Calculated properties

Q: What does DFT-PBE give for Ni2SeTe (P-3m1)?
A: The cell volume per atom is 17.0 Å3/atom.